Simulation summary

Q: What does rev-vdW-DF2 give for Ge₂SbAsTe₅ in P3m1 ((0001)-plane biaxial strain: +0.5%)?
A: The energy relative to the unstrained cell is 0.359 meV/atom and the mean in-plane stress, positive in tension is 0.411 GPa.